At the r²SCAN+rVV10 level, ThTl2Po3 in C2/m shows a bulk modulus of 30 GPa. At the r2SCAN level, TlMgCl$_3$ in Pm-3m shows a bulk modulus of 38 GPa. At the r²SCAN+rVV10 level, K3Ag2AuBi2 in C2/m shows a bulk modulus of 23 GPa. At the r2SCAN level, CaAu$_2$Ga$_2$ in P4/nmm shows a bulk modulus of 86 GPa. At the r2SCAN level, V$_3$Re$_3$Si$_2$B in P-62m shows a bulk modulus of 278 GPa. At the r2SCAN level, behierite (TaBO$_4$) shows a bulk modulus of 299 GPa. At the r2SCAN level, WTc$_2$C$_3$ in P-62m shows a bulk modulus of 395 GPa. According to r2SCAN, Be2AlB2 in P63/mmc has a bulk modulus of 155 GPa.